We ran DD-PBE0 on HSE06 geometries on N on O's site next to N on O's site in wurtzite ZnO (space group P63mc) (charge +1, spin 1/2, about C1 symmetry, nucleus: Zn with 3 O at 1.91 to 1.93 Å and 1 N at 2.10 Å, 2.1 Å from the atom with the most spin) (remark: this charge is never the stable one; the isotropic part lacks core polarization) and found that its ⁶⁷Zn isotropic hyperfine interaction A_iso is 19.0 MHz and its axial hyperfine parameter b(⁶⁷Zn) (where A∥ = a + 2b) is 3.07 MHz.